crystal; space group; theory; result
RbMoO3(IO3); Pna2_1, no. 33; r2SCAN meta-GGA; "electron effective mass for density of states calculations 5.7 m_0; effective DOS N_c (T = 300 K) 3.4e+20 per cm³; energy separation to the next conduction band 0.00 eV; hole mass 4.6 m_0; hole density-of-states effective mass 5.3 m_0; effective density of states at the valence band edge at room temperature 3e+20 per cm³"
C14H10N4O6S; P-1; r2SCAN+rVV10; "electron effective mass for density of states calculations 6.6 m_0; effective DOS N_c (T = 300 K) 4.3e+20 per cm³; energy separation to the next conduction band 0.02 eV; hole mass 12 m_0; hole density-of-states effective mass 9.8 m_0; effective density of states at the valence band edge at room temperature 7.7e+20 per cm³"
La3NdO4Se3; Amm2, no. 38; r2SCAN meta-GGA; "electron effective mass for density of states calculations 0.84 m_0; effective DOS N_c (T = 300 K) 1.9e+19 per cm³; energy separation to the next conduction band 1.13 eV; hole mass 0.60 m_0; hole density-of-states effective mass 3.5 m_0; effective density of states at the valence band edge at room temperature 1.6e+20 per cm³"
ICl2; P1, no. 1; r2SCAN+rVV10; "electron effective mass for density of states calculations 1.6 m_0; effective DOS N_c (T = 300 K) 5.1e+19 per cm³; energy separation to the next conduction band 0.46 eV; hole mass 4.7 m_0; hole density-of-states effective mass 8.9 m_0; effective density of states at the valence band edge at room temperature 6.6e+20 per cm³"
Pr5C2Br8; P-1, no. 2; r2SCAN+rVV10; "electron effective mass for density of states calculations 2.2 m_0; effective DOS N_c (T = 300 K) 8.3e+19 per cm³; energy separation to the next conduction band 0.10 eV; hole mass 1.3 m_0; hole density-of-states effective mass 1.8 m_0; effective density of states at the valence band edge at room temperature 5.8e+19 per cm³"
Lu4O4Se3; Amm2, no. 38; r2SCAN meta-GGA; "electron effective mass for density of states calculations 0.75 m_0; effective DOS N_c (T = 300 K) 1.6e+19 per cm³; energy separation to the next conduction band 1.50 eV; hole mass 0.59 m_0; hole density-of-states effective mass 0.82 m_0; effective density of states at the valence band edge at room temperature 1.9e+19 per cm³"
MgTi2O4; P1, no. 1; r2SCAN+U; "electron effective mass for density of states calculations 2.4 m_0; effective DOS N_c (T = 300 K) 9.1e+19 per cm³; CB1–CB2 separation within the CBM spin channel 0.07 eV; separation between E_c↑ and E_c↓ 0.31 eV; hole mass 6.3 m_0; hole density-of-states effective mass 5.7 m_0"
Na3ScSb2Te6; C2/m, no. 12; r2SCAN+rVV10; "electron effective mass for density of states calculations 2.6 m_0; effective DOS N_c (T = 300 K) 1.1e+20 per cm³; energy separation to the next conduction band 0.12 eV; hole mass 0.32 m_0; hole density-of-states effective mass 0.65 m_0; effective density of states at the valence band edge at room temperature 1.3e+19 per cm³"
low-temperature monoclinic BaBiO3; P2_1/c, no. 14; r2SCAN meta-GGA; "electron effective mass for density of states calculations 0.34 m_0; effective DOS N_c (T = 300 K) 5e+18 per cm³; energy separation to the next conduction band 0.00 eV; hole mass 0.68 m_0; hole density-of-states effective mass 3.0 m_0; effective density of states at the valence band edge at room temperature 1.3e+20 per cm³"
RbTl2BSe3; P2_1/m, no. 11; r2SCAN+rVV10; "electron effective mass for density of states calculations 1.0 m_0; effective DOS N_c (T = 300 K) 2.6e+19 per cm³; energy separation to the next conduction band 0.39 eV; hole mass 0.66 m_0; hole density-of-states effective mass 0.98 m_0; effective density of states at the valence band edge at room temperature 2.4e+19 per cm³"
RbMgCoCl5; C2/c; r2SCAN+U+rVV10; "electron effective mass for density of states calculations 25 m_0; effective DOS N_c (T = 300 K) 3.2e+21 per cm³; CB1–CB2 separation within the CBM spin channel 0.00 eV; hole mass 15 m_0; hole density-of-states effective mass 11 m_0; effective density of states at the valence band edge at room temperature 9.5e+20 per cm³"
NaTlTcBr6; P-31c, no. 163; r2SCAN+rVV10; "electron effective mass for density of states calculations 6.1 m_0; effective DOS N_c (T = 300 K) 3.7e+20 per cm³; CB1–CB2 separation within the CBM spin channel 0.00 eV; hole mass 0.67 m_0; hole density-of-states effective mass 0.62 m_0; effective density of states at the valence band edge at room temperature 1.2e+19 per cm³"
SrGa4Se7; Pmn2_1, no. 31; r2SCAN+rVV10; "electron effective mass for density of states calculations 0.64 m_0; effective DOS N_c (T = 300 K) 1.3e+19 per cm³; energy separation to the next conduction band 0.02 eV; hole mass 1.2 m_0; hole density-of-states effective mass 2.4 m_0; effective density of states at the valence band edge at room temperature 9.2e+19 per cm³"
C10H10CrO5S; P-1; r2SCAN+rVV10; "electron effective mass for density of states calculations 12 m_0; effective DOS N_c (T = 300 K) 1e+21 per cm³; energy separation to the next conduction band 0.05 eV; hole density-of-states effective mass 18 m_0; effective density of states at the valence band edge at room temperature 2e+21 per cm³; splitting of the top two valence bands 0.08 eV"
Na2AcAlH8; P2/m, no. 10; r2SCAN meta-GGA; "electron effective mass for density of states calculations 0.73 m_0; effective DOS N_c (T = 300 K) 1.6e+19 per cm³; energy separation to the next conduction band 1.58 eV; hole mass 0.81 m_0; hole density-of-states effective mass 1.5 m_0; effective density of states at the valence band edge at room temperature 4.8e+19 per cm³"
Rb2CeU2Se6; C2/m; r2SCAN+rVV10; "electron effective mass for density of states calculations 2.6 m_0; effective DOS N_c (T = 300 K) 1e+20 per cm³; CB1–CB2 separation within the CBM spin channel 0.63 eV; separation between E_c↑ and E_c↓ 1.08 eV; hole mass 5.4 m_0; hole density-of-states effective mass 6.1 m_0"
VAsO2Cl; P2_1/m, no. 11; r2SCAN+U; "electron effective mass for density of states calculations 1.7 m_0; effective DOS N_c (T = 300 K) 5.3e+19 per cm³; CB1–CB2 separation within the CBM spin channel 0.13 eV; hole mass 10 m_0; hole density-of-states effective mass 6.6 m_0; effective density of states at the valence band edge at room temperature 4.3e+20 per cm³"
BaCa3Se4; P4/mmm; r2SCAN+rVV10; "electron effective mass for density of states calculations 0.62 m_0; effective DOS N_c (T = 300 K) 1.2e+19 per cm³; energy separation to the next conduction band 0.00 eV; hole mass 0.64 m_0; hole density-of-states effective mass 1.4 m_0; effective density of states at the valence band edge at room temperature 4.1e+19 per cm³"
Ir2S3; R-3c, no. 167; r2SCAN meta-GGA; "electron effective mass for density of states calculations 5.1 m_0; effective DOS N_c (T = 300 K) 2.9e+20 per cm³; energy separation to the next conduction band 0.03 eV; hole mass 1.0 m_0; hole density-of-states effective mass 6.9 m_0; effective density of states at the valence band edge at room temperature 4.6e+20 per cm³"
SOF2; P2_1/c, no. 14; r2SCAN+rVV10; "electron effective mass for density of states calculations 13 m_0; effective DOS N_c (T = 300 K) 1.2e+21 per cm³; energy separation to the next conduction band 0.00 eV; hole mass 8.1 m_0; hole density-of-states effective mass 6.3 m_0; effective density of states at the valence band edge at room temperature 4e+20 per cm³"
InHfF5; P2_1/c, no. 14; r2SCAN meta-GGA; "electron effective mass for density of states calculations 4.0 m_0; effective DOS N_c (T = 300 K) 2e+20 per cm³; energy separation to the next conduction band 0.12 eV; hole mass 4.5 m_0; hole density-of-states effective mass 11 m_0; effective density of states at the valence band edge at room temperature 9.5e+20 per cm³"
Ca3Mn3N5; P-1, no. 2; r2SCAN meta-GGA; "electron effective mass for density of states calculations 4.4 m_0; effective DOS N_c (T = 300 K) 2.3e+20 per cm³; CB1–CB2 separation within the CBM spin channel 0.06 eV; hole mass 4.4 m_0; hole density-of-states effective mass 4.4 m_0; effective density of states at the valence band edge at room temperature 2.3e+20 per cm³"
Ca(SCN)2·4H2O; P3_221, no. 154; r2SCAN+rVV10; "electron effective mass for density of states calculations 0.81 m_0; effective DOS N_c (T = 300 K) 1.8e+19 per cm³; energy separation to the next conduction band 0.32 eV; hole mass 19 m_0; hole density-of-states effective mass 15 m_0; effective density of states at the valence band edge at room temperature 1.5e+21 per cm³"
Ra(OH)Br; Pnma; r2SCAN meta-GGA; "electron effective mass for density of states calculations 0.33 m_0; effective DOS N_c (T = 300 K) 4.8e+18 per cm³; energy separation to the next conduction band 0.72 eV; hole mass 2.2 m_0; hole density-of-states effective mass 2.2 m_0; effective density of states at the valence band edge at room temperature 8.4e+19 per cm³"
CeSeCl; P2_1/c, no. 14; r2SCAN+rVV10; "electron effective mass for density of states calculations 16 m_0; effective DOS N_c (T = 300 K) 1.6e+21 per cm³; CB1–CB2 separation within the CBM spin channel 0.00 eV; separation between E_c↑ and E_c↓ 0.70 eV; hole density-of-states effective mass 24 m_0; effective density of states at the valence band edge at room temperature 2.9e+21 per cm³"
C13H14N4O3S; P-1, no. 2; r2SCAN+rVV10; "electron effective mass for density of states calculations 5.5 m_0; effective DOS N_c (T = 300 K) 3.2e+20 per cm³; energy separation to the next conduction band 0.00 eV; hole mass 20 m_0; hole density-of-states effective mass 12 m_0; effective density of states at the valence band edge at room temperature 1.1e+21 per cm³"
RhF4; Cmmm; r2SCAN+rVV10; "electron effective mass for density of states calculations 22 m_0; effective DOS N_c (T = 300 K) 2.6e+21 per cm³; CB1–CB2 separation within the CBM spin channel 0.73 eV; hole mass 5.0 m_0; hole density-of-states effective mass 4.5 m_0; effective density of states at the valence band edge at room temperature 2.4e+20 per cm³"
Yb(CH3ON)2(HCO2)3; C2; r2SCAN meta-GGA; "electron effective mass for density of states calculations 13 m_0; effective DOS N_c (T = 300 K) 1.2e+21 per cm³; CB1–CB2 separation within the CBM spin channel 4.10 eV; separation between E_c↑ and E_c↓ 4.13 eV; hole mass 7.3 m_0; hole density-of-states effective mass 4.8 m_0"
Ba2PtHfO6; Fm-3m, no. 225; r2SCAN meta-GGA; "electron effective mass for density of states calculations 4.5 m_0; effective DOS N_c (T = 300 K) 2.4e+20 per cm³; energy separation to the next conduction band 0.00 eV; hole mass 2.6 m_0; hole density-of-states effective mass 11 m_0; effective density of states at the valence band edge at room temperature 9.4e+20 per cm³"
Sr2Sn3O8; P6_3mc, no. 186; r2SCAN meta-GGA; "electron effective mass for density of states calculations 0.37 m_0; effective DOS N_c (T = 300 K) 5.6e+18 per cm³; energy separation to the next conduction band 0.90 eV; hole mass 8.3 m_0; hole density-of-states effective mass 17 m_0; effective density of states at the valence band edge at room temperature 1.7e+21 per cm³"
SrEuAuSb; F-43m, no. 216; r2SCAN+rVV10; "electron effective mass for density of states calculations 0.73 m_0; effective DOS N_c (T = 300 K) 1.6e+19 per cm³; CB1–CB2 separation within the CBM spin channel 0.62 eV; separation between E_c↑ and E_c↓ 0.20 eV; hole mass 0.51 m_0; hole density-of-states effective mass 1.7 m_0"
RbAgYCl6; C2, no. 5; r2SCAN+rVV10; "electron effective mass for density of states calculations 12 m_0; effective DOS N_c (T = 300 K) 9.9e+20 per cm³; CB1–CB2 separation within the CBM spin channel 4.16 eV; hole mass 7.8 m_0; hole density-of-states effective mass 6.4 m_0; effective density of states at the valence band edge at room temperature 4.1e+20 per cm³"